Simulation summary

Q: What does r2SCAN give for Mn<sub>5</sub>NiO<sub>12</sub>Y<sub>2</sub> (Immm)?
A: The largest atom-resolved magnetic moment is 3.23 μB, the magnetisation μ<sub>0M</sub> is 0.00 T and the absolute DOS spin polarization at E<sub>F</sub> is 0.0 %.

Task: estimate the r2SCAN+U result for KLi2CrF6 (P-31m).
Answer: largest atom-resolved magnetic moment 2.40 μB, magnetisation μ<sub>0M</sub> 0.24 T and energy of the lowest non-ferromagnetic order relative to the ferromagnetic state 0.0 meV per magnetic atom